The (11-20) surface of KBrF6 (R-3) (11.3 Å film) was studied in DFT-PBEsol, where its surface energy equals 0.05 J/m2.

Within DFT-PBEsol, the (001) surface of galena (PbS) (Fm-3m) (14.8 Å film) is found to have a surface energy of 0.27 J/m2.

Within DFT-r2SCAN, the (001) surface of WGeSi (Cmcm) (6.9 Å film) (remark: doubtful: it includes the strain energy of another functional's geometry) is found to have a surface energy of 2.04 J/m2.

The (11-20) face of Al3NP2 (P3m1, no. 156) (7.2 Å film) was studied in DFT-PBEsol, where its surface energy equals 0.58 J/m2.

Within DFT-PBE, the (1 0 0) face of monoclinic GaAlO3 (C2/m, no. 12) (11.5 Å film) (remark: doubtful: it includes the strain energy of another functional's geometry) is found to have a surface energy of 0.54 J/m2.

The (0 0 1) face of YNbO4 (P2/c, no. 13) (7.9 Å film) was studied in DFT-PBEsol (remark: doubtful: the cells may differ in a second way, such as a distortion that only some of them made, so their differences needn't come from the stated change), where its surface energy equals 0.98 J/m2.

The (11-20) face of Bi-I (4.6 Å film) was studied in DFT-r2SCAN (remark: doubtful: it includes the strain energy of another functional's geometry), where its surface energy equals 0.27 J/m2. Measurements on Bi (phase not stated) find a mean surface energy of 0.55 J/m² (523 K).

The (1 1 0) face of TiWRu2 (P4/mmm, no. 123) (6.3 Å film) was studied in DFT-PBE, where its surface energy equals 2.42 J/m2.

Within DFT-PBE, the (010) surface of WTiSi2 (P-6m2) (5.9 Å film) is found to have a surface energy of 2.05 J/m2.

The (11-20) face of SnPbGe2 (P3m1, no. 156) (6.7 Å film) was studied in PET-OMAD-S (machine-learned potential), where its surface energy equals 0.61 J/m2.

The (100) surface of Co2HfSi2 (I4/mmm) (9.3 Å film) was studied in DFT-r2SCAN (remark: doubtful: it includes the strain energy of another functional's geometry), where its surface energy equals 2.82 J/m2.

The (11-20) face of NiZnSe2 (R-3m, no. 166) (5.4 Å film) was studied in DFT (LDA) (remark: doubtful: it includes the strain energy of another functional's geometry), where its surface energy equals 0.87 J/m2.

The (0 1 0) face of ZrNb2CN2 (Immm, no. 71) (9.0 Å film) was studied in DFT-r2SCAN, where its surface energy equals 1.46 J/m2.

Within DFT-PBE, the (0 0 1) face of scheelite CaWO4 (8.6 Å film) is found to have a surface energy of 0.41 J/m2.

Within DFT-r2SCAN, the (010) surface of orthorhombic InS (Pnnm) (16.0 Å film) is found to have a surface energy of 0.97 J/m2.

Within DFT (LDA), the (010) surface of Ge3SSeTe (Cm) (5.9 Å film) (remark: doubtful: it includes the strain energy of another functional's geometry) is found to have a surface energy of 0.56 J/m2.

Within DFT-PBEsol, the (11-20) face of delafossite AgInO2 (R-3m, no. 166) (9.9 Å film) is found to have a surface energy of 0.94 J/m2.

Within SevenNet-0 (machine-learned potential), the (001) surface of anatase HfO2 (I41/amd) (10.5 Å film) is found to have a surface energy of 1.26 J/m2.

The (0 0 1) face of rock-salt SnTe (16.0 Å film) was studied in DFT-PBEsol (remark: doubtful: it includes the strain energy of another functional's geometry), where its surface energy equals 0.24 J/m2.

The (0 1 0) face of ordered Sc0.75In0.25N (C2/m, no. 12) (6.5 Å film) was studied in PET-OMat-S (machine-learned potential), where its surface energy equals 2.10 J/m2.

Within DFT-PBE, the (1 0 0) face of Co2NiSi6 (I4/mmm, no. 139) (7.6 Å film) is found to have a surface energy of 1.59 J/m2.

The (11-20) face of ordered AlAs0.5P0.5 (P3m1, no. 156) (5.9 Å film) was studied in DFT (LDA) (remark: doubtful: it includes the strain energy of another functional's geometry), where its surface energy equals 0.97 J/m2.

Within DFT-PBE, the (0 0 1) face of alpha-Ga (13.4 Å film) (remark: doubtful: it includes the strain energy of another functional's geometry) is found to have a surface energy of 0.56 J/m2. Experiment gives Ga (Cmce) a mean surface energy of 0.767 J/m² (283 to 293 K).

Within DFT-PBE, the (11-20) face of LiNbO3-type ZnGeO3 (7.6 Å film) is found to have a surface energy of 0.86 J/m2.